Computed values

Calculations on Ti$_4$CBi$_2$ (space group Pbam) with DFT-r2SCAN yield a (ρλ)_max (worst transport axis) of 34.2 ×10⁻¹⁶ Ω m² and a charge-current spin polarization P$_j$ of -10 %.
Calculations on Zr$_2$TaC$_3$ (space group Pnma) with DFT-r2SCAN yield a (ρλ)_max (worst transport axis) of 16.8 ×10⁻¹⁶ Ω m².
Calculations on Au$_3$Sn$_2$Ge (space group Cmc2$_1$) with DFT-r2SCAN yield a (ρλ)_max (worst transport axis) of 20.4 ×10⁻¹⁶ Ω m².
Calculations on CaGeBi (space group Cmcm) with r2SCAN+rVV10 yield a (ρλ)_max (worst transport axis) of 31.5 ×10⁻¹⁶ Ω m².